Crystal  Space group  Case  Functional  Remark  Result  expt.
trigonal lithium metaniobate  -  P in an interstitial position  DD-RSH-CAM  a lower state may be missing; this method missed its lab check on levels  ZPL position for hole capture by a center of charge +2 5.07 eV; reorganization energy for hole capture by the q = +2 defect 0.76 eV; mean phonon energy Eph for capture of a hole by the +2 charge state 101 meV; lower bound to the Huang-Rhys S factor for hole capture at a centre in charge state +2 7.5; classical energy barrier for hole capture by multiphonon emission at charge +2 6.15 eV; emission peak energy for radiative hole capture in charge state +2 4.32 eV  -
clean RuAl(110) surface  -  surface Al atom (bonded to 6 Ru and 3 Al, and to N of the adsorbate; 0.2 Å above the adsorbate-free surface's top heavy atom) beside intact adsorbed ZrCp(NMe2)3, coverage = 1.00/nm2  r²SCAN ΔSCF on r²SCAN+rVV10 geometries  its lab check passed, but had no case like this  ΔEB(Al 2p3/2) relative to the substrate line 0.62 eV; ΔBE_initial(Al 2p3/2) vs. substrate peak 0.72 eV; screening component of the substrate-referenced aluminum 2p3/2 binding-energy shift -0.10 eV  -
reaction SiF(OH)(g) + e⁻ → SiF⁺(g) + OH⁻(g) + e⁻  -  -  r²SCAN-D4//ωB97X-D3(BJ)  not checked against measurements  thermodynamic threshold (T = 0 K) 11.31 eV  -
CH3CH2CH2CH3(ads) on CoSi(100) with Co/Si termination  -  -  RPBE//rev-vdW-DF2  the same calculation in rev-vdW-DF2 missed its lab check  ΔE_ads (negative for stable adsorption) 0.19 eV; ΔE_form (ref. CH4(g) and H2(g)) 2.57 eV  -
pair of neutral Be and Si atoms in vacuum  -  lowest-lying state found, unrestricted orbitals  scalar-relativistic r²SCAN  -  ⟨S²⟩(R = 0.6 Å) 0.00; ⟨S²⟩(R = 0.7 Å) 0.00; ⟨S²⟩(R = 0.8 Å) 0.00; ⟨S²⟩(R = 0.9 Å) 0.00; ⟨S²⟩(R = 1 Å) 0.00; ⟨S²⟩(R = 1.1 Å) 0.00  -
gas-phase reaction RuO4 + Si(CH3)(OSiH3)3 → RuO3(OSi(OSiH3)3)(CH3)  -  second reactant: a molecular model of a methyl; surface modeled: a low-k organosilicate  ωB97X-D3(BJ)  a species has a lower, rearranged form  q(Ru) (Hirshfeld, product) 0.98 e; Hirshfeld (stockholder) charge on the silicon atom at the site of reaction in the product 0.57 e  -
PPd5Zn  P4/mmm, #123  -  r²SCAN + Boltzmann transport  this method missed its lab check  electron-phonon resistivity at 673 K along [100] 31.7 μΩ-cm; ρph along the c axis at 673 K 25.9 μΩ-cm; average electrical resistivity over crystal directions at 673 K, phonon scattering only 29.5 μΩ-cm  -
reaction Co(Me-amd)2(g) + 4/3 AlH(CH3)2(g) → CoAl(s) + 1/3 AlH2(Me-amd)(g) + 5/3 CH3CN(g) + 13/6 C2H4(g) + 5/3 HCN(g) + 25/6 H2(g)  -  Me-amd: N,N'-dimethylacetamidinate  ωB97M-V with measured sublimation enthalpies and rev-vdW-DF2's formation energy of the solid  this method missed its lab check  change in enthalpy on reaction, ΔH, at 298 K 2.27 eV  -
H2PO4⁻-mediated hydrolysis of the Si–O linkage in the SiO2 model compound Si(OSiH3)2F-OSiH3 under aqueous conditions  -  3 extra explicit H2O, [etchant] = 1 M, associative pathway  ωB97M-V/C-PCM//B3LYP-D4  this method missed its lab check; in ωB97M-V/SMD it lies below a neighboring minimum, so is no barrier from that side  ΔG(separated reactants → H-transfer TS3) at 25 °C 43.3 kJ mol⁻¹  -
SiH3Cl* → SiH3* + Cl* on the Si-terminated TaSi2(10-12) surface  -  -  rev-vdW-DF2  it probably has a faster way to split  silicon-chlorine distance in the activated complex (bond being broken) 2.57 Å; magnitude of the imaginary frequency at the transition state in the rigid-slab approximation 124 cm-1; q_ads(TS), net Bader charge -0.92 e; ZPE correction to the forward barrier -0.02 eV  -
dissociation of adsorbed SiO into adsorbed O and Si on the Si-terminated PtSi(011) surface (lattice parameters b < a < c)  -  -  optB88-vdW//rev-vdW-DF2  not checked against measurements; the surface itself rearranges  energy change of the surface reaction, each species adsorbed on its own 0.92 eV  -
unsupported 8-cation-layer (011) slab cleaved from ferroelectric o-Hf0.5Zr0.5O2 (Pca21)  -  polar c axis, alternating Hf/Zr planes, 1 × (F⁻ added to the positive face, O → F on the negative face) per 37 Å² surface cell  r²SCAN+rVV10  not checked against measurements  interlayer spacing between cation layers 7 and 8 (numbered from the positively polarized surface) 1.608 Å  -
SiC  F-43m  Ge on C's site at the extrinsic stacking fault on (111), charge 0  PBEsol on r²SCAN geometries  not checked against measurements  segregation energy at the site closest to the fault plane (negative = bound) -0.030 eV  -
amorphous Al2O3 on bixbyite In2O3(001)  -  Al atom (bonded to 4 O at 1.75 to 1.81 Å; 2.1 Å from the defect's centre; 2.0 Å into the amorphous Al2O3 from the interface) at an O vacancy (charge +2; 1.2 Å into the amorphous Al2O3 from the interface) in a stack  r²SCAN ΔSCF on HSE06 geometries  atoms' shifts narrowly missed their lab check; one small model of the interface; the frozen core made Al's shifts 12% off in test molecules; not converged with the cell's size  Al 2p binding energy shift relative to the average inside the defect-free amorphous Al2O3 0.90 eV  -
bare ruthenium(0001)  -  reaction SiH(NMe2)3 → Si(NMe2)3* + H* (SiH(NMe2)3 = tris(dimethylamino)silane) at a full inhibitor layer of aniline (bound by aniline → C6H6N* + ½ H2; 1.9 per nm²), cell footprint 1.57 nm², gas pressure set to 10 Pa  transition-state theory on r²SCAN+rVV10  not checked against measurements; from a constrained structure, not a true saddle; with estimated vibrations  Arrhenius parameter Ea for the rate constant from the adsorbed state at 250 °C 0.11 eV; log10(ν / s⁻¹) of the reaction out of the adsorbed state at 250 °C 10.4; lg(k/s⁻¹) for the reaction starting from the adsorbed state, 250 °C 9.3; lg(k_rev/s⁻¹), T = 250 °C 9.4; log10 of the reactive sticking probability at 250 °C -0.8  -
rutile SnO2  P42/mnm  N on O's site next to interstitial H, charge +1, spin 1/2, about Cs symmetry, nucleus: H with 1 O at 0.98 Å, part of the defect, 3.05 Å from the atom with the most spin  r²SCAN on HSE06 geometries  a lower, rearranged state exists  isotropic ¹H HFCC a_iso 0.71 MHz; T(¹H) (A∥ = A_iso + 2T) 2.43 MHz; spin-up minus spin-down electron count in the atom's Voronoi cell 0.000 electrons  -
a-SiCN:H (39 at.% H, Si36N22C28H54)  -  reaction Si-C + HBr → Si-Br + H-C of one molecule with one Si-C bond, at one 1.87 Å bond picked for a low product, with the attacked Si bonded to 1 H, 1 N and 2 C, and the leaving C to 4 Si at angles of 104°, 108° and 129° to the bond  PBE0-D3(BJ) on r²SCAN+rVV10 geometries  not checked against measurements; the glass is a bond-switching model  initial-state energy (molecule next to the bond) referenced to the free gas and the bare glass -0.48 eV  -
InN(0001) surface with spectator H adatoms away from the reaction site  -  reaction Al(CH3)3(g) + NH2* → NH(Al(CH3)2)* + CH4(g) (exchange with a surface group; the two bonds swap partners) at a surface In atom, 0.75 ML H coverage, H on an adjacent In, 1.30 nm² surface cell  transition-state theory on r²SCAN+rVV10  not checked against measurements; other bonds change too; the surface rearranged as it relaxed  log10 r (r in s⁻¹ per free site), from the gas phase at 1 Torr and 400 °C 2.2; log10 r (r in s⁻¹ per free site), from the gas phase at 1 Torr and 550 °C 1.9; log10 r (r in s⁻¹ per free site), from the gas phase at 1 Torr and 700 °C 1.7  -
wurtzite gallium mononitride  P63mc, #186  Si dopant on a N site, N↑ − N↓ equivalent to 1 μB at q = +2 and 2 μB at q = +1, higher-lying local minimum at q = +2  DD-r²SCAN  one charge is never the lowest (negative U); the same atoms are lower as another defect  transition level ε(2+/1+) measured from the VBM 0.66 eV; transition level ε(2+/1+) measured down from the CBM 3.03 eV  GaN (P63mc): defect level below the conduction band 30.4 meV (for Si, donor, from 1s-2p transition at zero field, magneto-optical absorption)
reaction OsS3(g) + e⁻ → OsS2⁻(g) + S(g)  -  -  r²SCAN-D4//ωB97X-D3(BJ)  not checked against measurements; includes a large, rough spin-orbit shift  thermodynamic threshold (T = 0 K) 2.33 eV  -
gas-phase dissociative ionization e⁻ + HfCp(OMe)2 → Hf(OMe)2 + Cp⁺ + 2 e⁻  -  -  ωB97M-V//ωB97X-D3(BJ)  not checked against measurements  thermodynamic threshold (T = 0 K) 12.40 eV  -
titanium(III) nitride  Fm-3m, #225  under [221] uniaxial tensile stress  DFT (r2SCAN)  past the first instability in r2SCAN  frequency of the softest non-translational phonon mode in a small supercell under 15% tensile strain (negative values denote imaginary modes) -2.08 THz; frequency of the softest non-translational phonon mode in a small supercell under 22.5% tensile strain (negative values denote imaginary modes) -3.36 THz  -
a free-standing (001) film of 6 cation layers cut from polar orthorhombic (Pca21) ZrO2  -  polar axis c, 1×2 cell, with 1 × (OH⁻ added on the positive face and H⁺ added on the negative face) per 53 Å² cell  HSE06 on r²SCAN+rVV10 geometries  not checked against measurements  E(parent bulk) − E(monoclinic P21/c bulk) 62.7 meV per cation  -
bare tungsten(110)  -  reaction [C2H3O2]* + HfCl4 → Cl* + [C2H3O2]HfCl3* at a full inhibitor layer of acetic acid (bound by AcOH → C2H3O2* + ½ H2; 7.4 per nm²), cell footprint 1.48 nm², gas pressure set to 10 Pa  transition-state theory on r²SCAN+rVV10  not checked against measurements; a chelated product may be lower; an unconfirmed saddle; with estimated vibrations  log10 of the site-normalized net reaction rate in s⁻¹ at 150 °C, with competing channels neglected -24.0; log10 of the site-normalized net reaction rate in s⁻¹ at 250 °C, with competing channels neglected -19.7; log10 of the site-normalized net reaction rate in s⁻¹ at 350 °C, with competing channels neglected -16.7  -